Simulation summary

the reaction CH3CH2I* → C2H5* + I* on Ru(0001) precovered with 9.8 O per nm², 1.02 nm² cell
functional: harmonic transition-state theory on RPBE//rev-vdW-DF2
remark: the layer rearranges into a higher form than its reference, and a lower one may exist; a structure isn't fully relaxed
300 °C reverse rate constant per site at unit coverages, log10(k/s⁻¹): 7.3

conversion of adsorbed Al(C2H5)2 and adsorbed RuF5 into adsorbed Al(C2H5)2F and adsorbed RuF4 on Al/Ru-terminated RuAl(110)
functional: harmonic transition-state theory on RPBE//rev-vdW-DF2
remark: no saddle was found on the path; further bonds break past the saddle
300 °C reverse rate constant per site at unit coverages, log10(k/s⁻¹): 1.9

the reaction Hf(cyclo[C(CH2)CHCHCHCH])(CH3O)(MeCp)(CH3)* → Hf(CH3O)(MeCp)(CH3)* + cyclo[C(CH2)CHCHCHCH]* on Hf/N-terminated HfN(100)
functional: harmonic transition-state theory on r2SCAN+rVV10//rev-vdW-DF2
remark: the same calculation in rev-vdW-DF2 missed its lab check on barriers; the saddle has no imaginary mode on a rigid slab
300 °C reverse rate constant per site at unit coverages, log10(k/s⁻¹): 6.2

the reaction Mo(HBr)(NH)Br* → Mo(NH)Br* + HBr* on Mo/N-terminated β-Mo2N(001)
functional: harmonic transition-state theory on r2SCAN+rVV10//rev-vdW-DF2
remark: the same calculation in rev-vdW-DF2 missed its lab check on barriers
300 °C reverse rate constant per site at unit coverages, log10(k/s⁻¹): 5.3

reaction Si2H6* → 2 SiH3* on Si-terminated CoSi2(111) precovered with 0.7 iPr-dad per nm², 1.49 nm² cell, iPr-dad: 1,4-diisopropyl-1,4-diazabutadiene
functional: harmonic transition-state theory on RPBE//rev-vdW-DF2
300 °C reverse rate constant per site at unit coverages, log10(k/s⁻¹): -7.1
base-10 logarithm of the reaction probability per incident gas molecule at 300 °C, if not blocked by the layer: -14.4

the reaction Si2H6* + Cl* → SiH3SiH2* + HCl* on Si-terminated Mo5Si3(110)
functional: harmonic transition-state theory on rev-vdW-DF2
remark: this method missed its lab check on barriers; only an estimate, as no saddle converged; a reactant or product has no intact minimum
300 °C reverse rate constant per site at unit coverages, log10(k/s⁻¹): 8.8

the reaction Si3H8* → SiH3SiHSiH3* + H* on Si-terminated PtSi(011) (axes b < a < c) precovered with 15.8 Si per nm², 1.58 nm² cell
functional: harmonic transition-state theory on optB88-vdW//rev-vdW-DF2
remark: the same calculation in rev-vdW-DF2 missed its lab check on clean surfaces' barriers; the surface itself rearranges; the layer rearranges into a lower form than its reference; an adsorbed state may be short-lived; the search may have missed a lower arrangement of the layer
300 °C reverse rate constant per site at unit coverages, log10(k/s⁻¹): -6.6

reaction AlH2(Cp)* → AlH(Cp)* + H* on Al-terminated Ni2Al3(10-11)
functional: harmonic transition-state theory on optB88-vdW//rev-vdW-DF2
remark: the same calculation in rev-vdW-DF2 missed its lab check on barriers
300 °C reverse rate constant per site at unit coverages, log10(k/s⁻¹): 8.5
log₁₀ of the surface reaction probability per collision from the gas phase at 300 °C: 0.0

loss of one Cl atom from adsorbed MoCl5 to the Mo(321) surface, leaving MoCl4* and Cl*, at a chlorine precoverage of 7.2 atoms per nm², 1.11 nm² cell
functional: harmonic transition-state theory on RPBE//rev-vdW-DF2
remark: the layer rearranges into a higher form than its reference, and a lower one may exist; an adsorbed state may be short-lived; it may split as it lands; the barrier may be too high, as the path starts above the reactants' lowest state; no saddle was found on the path
300 °C reverse rate constant per site at unit coverages, log10(k/s⁻¹): -5.3

SiH3CH3* → SiH2CH3* + H* step on Si-terminated NbSi2(10-12) at a CH3 precoverage of 7.8 nm⁻², 1.53 nm² cell
functional: harmonic transition-state theory on optB88-vdW//rev-vdW-DF2
remark: the same calculation in rev-vdW-DF2 missed its lab check on clean surfaces' barriers; the surface itself rearranges; the layer rearranges into a higher form than its reference, and a lower one may exist; an adsorbed state may be short-lived; the barrier may be far too high, as the path may not begin at the reactant's lowest pose; may include a further rebuilding of the surface
300 °C reverse rate constant per site at unit coverages, log10(k/s⁻¹): 8.5

the reaction TaH(NH2)Cp2* → Ta(NH2)Cp2* + H* on N-terminated ε-TaN(10-11)
functional: harmonic transition-state theory on RPBE//rev-vdW-DF2
300 °C reverse rate constant per site at unit coverages, log10(k/s⁻¹): 2.9

reaction HfCpCl3* → Hf(cyclo[CCHCHCHCH])Cl3* + H* on Si-terminated HfSi(210) (axes b < c < a)
functional: harmonic transition-state theory on RPBE//rev-vdW-DF2
remark: an adsorbate's ring lies on the surface, and has nearly left its metal; the barrier may be too low, as DFT didn't follow the whole path
300 °C reverse rate constant per site at unit coverages, log10(k/s⁻¹): 10.5

loss of one F atom from adsorbed Zn(C2H5)2F to the W(110) surface, leaving Zn(C2H5)2* and F*
functional: harmonic transition-state theory on optB88-vdW//rev-vdW-DF2
remark: the same calculation in rev-vdW-DF2 missed its lab check on barriers; further bonds break past the saddle
300 °C reverse rate constant per site at unit coverages, log10(k/s⁻¹): 11.4

H2(ad) → 2 H(ad) on Rh(211) (EtCp precoverage: 2.2 nm⁻²), 1.78 nm² cell
functional: harmonic transition-state theory on RPBE//rev-vdW-DF2
remark: the layer rearranges into a higher form than its reference, and a lower one may exist; the search may have missed a lower arrangement of the layer
300 °C reverse rate constant per site at unit coverages, log10(k/s⁻¹): 5.6
base-10 logarithm of the reaction probability per incident gas molecule at 300 °C, if not blocked by the layer: -4.2

the reaction Ti(C6H6)2* → Ti(C6H6)* + C6H6* on Si-terminated C49-TiSi2(021) (axes a < c < b)
functional: harmonic transition-state theory on RPBE//rev-vdW-DF2
remark: the path may rise further; only an estimate, as no saddle converged
300 °C reverse rate constant per site at unit coverages, log10(k/s⁻¹): -7.8
log₁₀ of the surface reaction probability per collision from the gas phase at 300 °C: -8.9

dissociation step *Zn(C2H5)2 → *Zn(C2H5) + *C2H5 on the (111) facet of Ni
functional: harmonic transition-state theory on RPBE//rev-vdW-DF2
remark: it probably has a faster way to split; no saddle, as the path falls straight to the products
300 °C reverse rate constant per site at unit coverages, log10(k/s⁻¹): 1.6
log₁₀ of the surface reaction probability per collision from the gas phase at 300 °C: -8.4